DFT results

compound & symmetry & system & functional & result \\
\hline
Ti2Pt2InBi intermetallic & I-42d, no. 122 & T/K = 600 & r2SCAN meta-GGA & wavenumber below which vibrational modes carry 50% of the heat current 38 cm-1; wavenumber below which vibrational modes carry 90% of the heat current 90 cm-1 \\
Na2Sn(C2O4)2 & C2/c & holes & r2SCAN with spin–orbit coupling & Seebeck coefficient at 600 K and a carrier concentration of 1e+18 cm⁻³ 776 μV K⁻¹; Seebeck coefficient at 600 K and a carrier concentration of 1e+19 cm⁻³ 578 μV K⁻¹; Seebeck coefficient at 600 K and a carrier concentration of 1e+20 cm⁻³ 379 μV K⁻¹; Seebeck coefficient at 600 K and a carrier concentration of 1e+21 cm⁻³ 175 μV K⁻¹ \\
Sr3W2O9 (strontium tungsten oxide) & C2/c, no. 15 & - & r2SCAN meta-GGA & square root of the per-axis mean-square displacement (MSD) of Sr at 0 K 0.042 angstrom; square root of the per-axis mean-square displacement (MSD) of W at 0 K 0.027 angstrom; square root of the per-axis mean-square displacement (MSD) of O at 0 K 0.060 angstrom \\
K3AlO3 (potassium aluminum oxide) & C2/m, no. 12 & - & r2SCAN meta-GGA & shortest Al–O distance 1.75 angstrom; shortest K–O distance 2.55 angstrom \\
Mg3ZnO4 (magnesium zinc oxide) & Cm, no. 8 & electrons as charge carriers & HSE06 with spin–orbit coupling & largest ratio of power factor to scattering time at room temperature 2.4 ×10¹⁰ W/(m K² s); largest ratio of power factor to scattering time at 600 K 6.7 ×10¹⁰ W/(m K² s); largest ratio of power factor to scattering time at 900 K 12 ×10¹⁰ W/(m K² s) \\
MnInCr4S8 (manganese indium chromium sulfide) & F-43m, no. 216 & - & r2SCAN meta-GGA & net magnetic moment μ 0.55 μ_B/atom \\
LiB13C2 & Imma & at 600 K & r2SCAN meta-GGA & lattice thermal conductivity κL 10 W/m·K; lattice thermal conductivity κ_pure of isotopically pure material 11 W/m·K; lattice contribution to the thermal conductivity with 100 nm grains 8.3 W/m·K; thermal diffusivity of the lattice 2.4 mm²/s; volumetric heat capacity at constant volume 4.21 MJ/(m³ K); mode-heat-capacity-weighted average anharmonic linewidth as a percentage of frequency 2.0 \\
Sc4HfN4 (scandium hafnium nitride) & R-3m, no. 166 & - & r2SCAN meta-GGA & calculated energy band gap 0.00 eV \\